Calculated properties

- molybdenum (Im-3m, cubic), substitutional Si (SiMo): r2SCAN relaxation volume V_rel calculated with a supercell of 216 lattice sites -3.6 Å^3, nearest defect atom–Mo distance 2.74 Å, QTAIM charge of the Si defect atom -0.56 e
- a-In–Ga–Zn–O with cation ratio In:Ga:Zn = 1:4:1, O atom (bonded to 2 In and 1 Ga; 2.91 Å from the defect) at an O vacancy holding one H (charge +1; as H on metal; the missing O was bonded to 1 In and 2 Ga; nearest metals Zn at 2.0 Å, In at 2.3 Å, Ga at 2.7 Å, Ga at 3.1 Å and Ga at 3.4 Å): r2SCAN (remark: not checked against measurements; a learned potential made the glass; includes a lasting rearrangement of the glass; without the cell's charged background, about 0.2 eV higher per unit of positive charge; with the core hole its sign may differ) initial-state O 1s binding energy relative to the average for oxygen in the defect-free film -0.06 eV, initial-state O 1s core-level binding energy shift relative to the same atom in the defect-free structure -0.18 eV
- free pair of neutral potassium and silver atoms, energetically lowest electronic state obtained: scalar-relativistic r2SCAN HOMO energy at 0.6 Å -2.82 eV, HOMO energy at 0.7 Å -3.62 eV, HOMO energy at 0.8 Å -3.74 eV, HOMO energy at 0.9 Å -3.87 eV, HOMO energy at 1 Å -3.83 eV, HOMO energy at 1.1 Å -3.69 eV
- Sb-doped m-ZrO2 (P21/c), 18.8 cat% Sb, with 4.69% compensating O vacancies, zero external stress, random alloy modelled by one Zr26Sb6O61 SQS: PBEsol tr(ε^S)/3 (static, relative) 23.9, smallest principal static relative permittivity, strain-clamped 20.3, intermediate principal clamped static permittivity ε^S 24.2, largest principal static dielectric constant at fixed strain 27.1
- InGaZnO4 (R3m) with Zr on 11.1% of the Ga sites (1.4×10²¹ cm⁻³), crystal with Ga and Zn in separate layers, periodic array of neutral dopants, at the undoped r2SCAN lattice, no spin-orbit coupling: TASK on r2SCAN geometries (remark: the same calculation in HSE06 missed its lab check) theoretical dopant-induced band-gap change ΔEg between host-derived band edges 0.086 eV
- gaseous SiMe(OH), name: hydroxo(methyl)silicon: ωB97M-V//ωB97X-D3(BJ) multiplicity of the electronic ground state 1
- dried amorphous SiO2 substrate with exposed, strained silicon sites and 1.4 × 10¹⁴ free OH groups per cm², intact adsorbed SiMe3(NEt2), coverage 0.69 × 10¹⁴ cm⁻²: r2SCAN on r2SCAN+rVV10 geometries (remark: one small patch, and a learned potential made the glass; the surface is metastable, as it has a lower form) adsorption-induced vacuum level shift ΔE_vac (relative to the surface without adsorbate) -1.24 eV
- a free-standing (101) film of 3 cation layers cut from tetragonal (P42/nmc) HfO2, indexed on a 3.6 × 3.6 × 5.2 Å cell, with 4 × (O replaced by 2 F) on each face per 45 Å² cell: HSE06 on r2SCAN+rVV10 geometries (remark: not checked against measurements; it may have no barrier to the lower form; only metastable; the k-mesh can miss a band edge) ionization energy averaged over both surfaces 11.47 eV, mean electron affinity of the two faces 4.85 eV, theoretical bandgap (counting any surface states) 6.62 eV
- AlN (wurtzite), Sc content 8.33% of cation sites, (0001) film, εxx = εyy = +1%, single SQS cell (Al44Sc4N48): PBEsol (remark: not checked against measurements) static dielectric constant perpendicular to c at fixed strain 8.86, static dielectric constant along c at fixed strain 11.04
- Hf dopant on the Zr site at the 180° (110) domain wall in orthorhombic Pca2_1 Hf0.5Zr0.5O2, with the tetragonal pattern reversed and the polar layers in register, cations ordered in planes that alternate along c, charge 0, defect at (0.5, 0, 0.5) of the non-polar parent's cell, one defect per 74 Å² of wall, wall moving with oxygen crossing the cation plane: r2SCAN+rVV10 (remark: not checked against measurements; depends on the cell's width) activation energy for the domain wall to step through the defect (easier direction) 0.213 eV, activation energy for the domain wall to step through the defect (harder direction) 0.248 eV, overall migration barrier of the domain wall past the defect in the easier direction 0.263 eV, overall DW propagation barrier across the defect site (harder direction) 0.270 eV, pristine-wall migration barrier for the same area of wall 0.245 eV
- Al(N(CH3)3) adsorbed on Ru(0001): r2SCAN+rVV10//rev-vdW-DF2 (remark: the same calculation in rev-vdW-DF2 missed its lab check) formation energy referenced to solid Al and gas-phase CH4, NH3 and H2 0.30 eV
- Pt(cyclo[CCHCHCHCH]) adsorbed on Si-terminated PtSi(011) (axes b < a < c): optB88-vdW//rev-vdW-DF2 (remark: the same calculation in rev-vdW-DF2 missed its lab check) formation energy referenced to solid Pt and gas-phase CH4 and H2 5.29 eV